Simulation summary

r²SCAN predicts that Pt2TiSi (Cmcm) has a G-modulus of 75.7 GPa, a Young's modulus of 204 GPa, a Poisson's ratio (μ) of 0.35, a theoretical density of 12.9 g/cc, a B of 219 GPa and a universal anisotropy factor AU of 0.35. r²SCAN gives Sc2Pd (Fd-3m) a G-modulus of 33.5 GPa, a Young's modulus of 89.9 GPa, a Poisson's ratio (μ) of 0.34, a theoretical density of 5.41 g/cc, a B of 95.0 GPa and a universal anisotropy factor AU of 0.00.